First-principles data

compound & symmetry & method & result \\
\hline
ScPd12In3 & P4/mmm & r2SCAN meta-GGA & resistivity–mean free path product along the worst axis 19.3 ×10⁻¹⁶ Ω m² \\
trigonal PbTlNaCl₆ & P-31c & r²SCAN+rVV10 & nearest-neighbour Tl–Cl distance 2.61 Å; nearest-neighbour Na–Cl distance 2.82 Å; nearest-neighbour Pb–Cl distance 2.89 Å \\
In$_{2}$Se$_{5}$ & C2/m, monoclinic & r²SCAN+rVV10 shifted to the HSE06 gap & real part of the refractive index at 589 nm with the electric field 61° off the a axis 2.94; refractive index n for 589 nm light polarised at 28° to the c axis 4.00; b-axis refractive index at 589 nm 4.71 \\
Sr$_{2}$PdBi$_{2}$ & C2/m, monoclinic & HSE06 hybrid DFT & calculated bandgap energy 0.00 eV \\
AuSn$_{5}$ & Cmmm, orthorhombic & r2SCAN meta-GGA & plasma frequency ω$_{p}$ 8.22 eV; rms Fermi velocity ⟨v_F²⟩^(1/2) 11.8 ×10⁵ m/s; interconnect figure of merit ρλ 9.04 ×10⁻¹⁶ Ω m²; minimum unscreened plasma frequency 6.99 eV; maximum plasma frequency 9.20 eV; resistivity–mean free path product along the best axis 7.36 ×10⁻¹⁶ Ω m² \\
ZnCo$_{2}$F$_{6}$ & P$\bar{3}$1m, trigonal & r²SCAN+U & maximum spin moment within an atomic sphere 2.65 μ_B \\
InAl$_{2}$N$_{3}$ & Cmc2$_{1}$, orthorhombic & r2SCAN meta-GGA & energy separation between the two highest valence bands 0.00 eV \\
Ni2ZnAl & P4/mmm & r2SCAN meta-GGA & mean ε2 over 800–2500 nm (interband only, no Drude term) 12 \\
HfNbZn$_{6}$ & P4/mmm, tetragonal & r2SCAN meta-GGA & electric field gradient V$_{zz}$ at Hf 3.10 ×10²¹ V/m²; Hf quadrupolar asymmetry parameter η$_{Q}$ 0.00; Hf NQCC (absolute value) 253 MHz; highest Hf NQR frequency 54.1 MHz; electric field gradient V$_{zz}$ at Nb -2.33 ×10²¹ V/m²; Nb quadrupolar asymmetry parameter η$_{Q}$ 0.00 \\
CaNiPd$_{3}$O$_{8}$ & R$\bar{3}$m, rhombohedral & HSE06 hybrid DFT & maximum magnitude of the atomic-sphere moment μ(Ni) 1.73 μ_B \\
Tl$_{3}$CeAc$_{2}$Se$_{6}$ & C2/m, monoclinic & r²SCAN+rVV10 & on-site magnetic moment m_Ce 1.02 μ_B \\
Ca2ZnRuO6 & C2/m & r2SCAN meta-GGA & Zn NQCC (absolute value) 2.76 MHz; highest Zn NQR frequency 0.778 MHz; electric field gradient V$_{zz}$ at Ru -3.03 ×10²¹ V/m²; Ru quadrupolar asymmetry parameter η$_{Q}$ 0.29; Ru NQCC (absolute value) 33.7 MHz; highest Ru NQR frequency 9.96 MHz \\